TiSiC2 [No. 156]
functional: GW (G0W0@PBE)
theoretical Eg (direct): 1.759 eV

Mo3ReTe8 [Pmm2]
functional: DFT-LDA
DOS near EF (about ±0.4 eV): 0.241 states/eV per atom

titanium dioxide [No. 225], in the unit cell of ZrO2
functional: GW (G0W0@PBE)
theoretical energy gap: 1.8 eV
measured: unstrained TiO2 (phase not stated): band gap = 3.03 eV (0 K)

Mg2TiSiO6 [No. 146], under uniaxial strain of -3% in the [1-100] direction, other dimensions fixed
functional: RPBE
theoretical energy gap: 3.4 eV

Pb2BiNbO6 [Amm2], +1% uniaxial strain along [001]
functional: DFT (PBE)
volume per atom: 18 Å3/atom

Mn3Pt [P-4m2]
functional: DFT (PBEsol)
length of lattice vector a: 3.660 Å
cell length c: 3.761 Å
ρ: 11.86 g cm⁻³
mean nearest-neighbour distance: 2.572 Å

HfSnS2Se2 [No. 6], ε_[001] = +1%, uniaxial
functional: PBE+D3(BJ)
volume per atom: 24 Å3/atom

CoRh [No. 123], at 3 GPa
functional: DFT (PBE)
net spin moment: 0.9 μB per atom

orthorhombic NiGe [Pnma], -3% biaxial strain in the (010) plane, other dimensions held
functional: MACE-MPA-0 (machine-learned potential)
E_strained − E_unstrained: 23.91 meV per atom
direction-averaged in-plane stress σip (positive for tension): -10.06 GPa

TiNbC2 [P63mc]
functional: PET-OMat-S (machine-learned potential)
elastic modulus C11: 225.8 GPa
elastic modulus C12: 287.2 GPa
elastic modulus C13: 86.42 GPa
elastic modulus C33: 309.4 GPa
elastic modulus C44: 85.51 GPa

Hf2TiO6 [No. 164], in the unit cell of Hf2ZrO6
functional: r2SCAN+rVV10
theoretical energy gap: 2.0 eV

Cd3ZnSe4 [No. 156]
functional: DFT (PBEsol)
electron effective mass: 0.05 m₀

ReSSe [No. 186], at 2 GPa
functional: rev-vdW-DF2
change in cell volume: -3.581 %

HgGaSSe [No. 156]
functional: PBE+D3(BJ)
formation energy from the elements: -0.2 eV/atom

B2NP [No. 160]
functional: GFN1-xTB (tight binding)
theoretical Eg (direct): 1.303 eV

molybdenum monocarbide [No. 194]
functional: DFT (PBEsol)
formation energy from the elements: -0.1 eV/atom
measured: MoC (phase not stated): formation enthalpy = -28.5 kJ/mol (298.15 K)